DFT results

r²SCAN+rVV10 run on Sr2IrNiO6 (space group I4/m), K substituting for Sr, 1 in 8 finished: total magnetization of the cell = 19 μ_B, maximum atom-resolved spin moment = 1.777 μ_B
DFT-PBEsol run on BaYAgSSe₂ (space group No. 63), bismuth substitutional on selenium (BiSe), substitution level 1/12 (remark: doubtful) finished: total magnetization of the cell = 0.247 μ_B, maximum atom-resolved spin moment = 0.060 μ_B
DFT-r2SCAN run on Ca₄Hf₄O₁₁ (space group No. 6), lanthanum substitutional on hafnium (LaHf) (6-fold site), substitution level 1/8 finished: total magnetization of the cell = 1 μ_B, maximum atom-resolved spin moment = 0.036 μ_B
MS0 run on SrTa₄O₁₁ (space group No. 182), magnesium substitutional on tantalum (MgTa) (site 2 of 2), substitution level 1/8 finished: total magnetization of the cell = 3.001 μ_B, maximum atom-resolved spin moment = 0.663 μ_B
DFT-r2SCAN run on In₂Ga₅Sb₇ (space group No. 119), mercury substitutional on gallium (HgGa) (site 2 of 3), substitution level 1/10 (remark: doubtful) finished: total magnetization of the cell = 0.409 μ_B, maximum atom-resolved spin moment = 0.048 μ_B
DFT-r2SCAN run on HP2-silicon(IV) sulfide, gold substitutional on silicon (AuSi) (site 3 of 3), substitution level 1/12 finished: total magnetization of the cell = 1 μ_B, maximum atom-resolved spin moment = 0.211 μ_B
DFT-PBEsol run on triclinic CaGe₂O₅, manganese substitutional on germanium (MnGe) (site 3 of 3), substitution level 1/8 finished: total magnetization of the cell = 3 μ_B, maximum atom-resolved spin moment = 2.274 μ_B
DFT-HSE06 run on tavorite LiFeSO₄F, neutral missing sulfur atom (VS), 32-atom supercell (remark: doubtful: a reported test of magnetic order or of stability may not show what is said of it) finished: total magnetization of the cell = 0.000 μ_B, maximum atom-resolved spin moment = 4.095 μ_B
mBJ run on GaAl₆BN₈ (space group No. 216), neutral interstitial lithium atom (Liᵢ), 32-atom supercell (remark: doubtful: the moment doesn't fit the electron count, so bands are partly filled on this k-mesh) finished: total magnetization of the cell = 0.889 μ_B, maximum atom-resolved spin moment = 0.258 μ_B
WC run on β′-MoO3 (space group P21/c), La substituting for Mo (site 2 of 2), 1 in 8 finished: total magnetization of the cell = 3 μ_B, maximum atom-resolved spin moment = 0.498 μ_B
r²SCAN+rVV10 run on Cs₂LiMnO₄ (space group No. 36), rhenium substitutional on manganese (ReMn), substitution level 1/4 finished: total magnetization of the cell = 6 μ_B, maximum atom-resolved spin moment = 1.537 μ_B
PBEsol+SOC run on Y₃CTe (space group No. 63), gadolinium substitutional on yttrium (GdY) (14-fold site), substitution level 1/18 (remark: doubtful) finished: total magnetization of the cell = 8.049 μ_B